Formula; Space group; Functional; Lowest optical phonon at the zone centre (negative if imaginary) [cm⁻¹]
Co4RhAl5; #123; MACE-MPA-0 (machine-learned potential); 91.29
Cd3Be2Se4Te; #160; PET-OMAD-S+D3(BJ) (machine-learned potential); 22.30
Ta2WMo6; #12; MACE-MPA-0 (machine-learned potential); 138.8
C42H24N16Se2; #2; rVV10; 29.77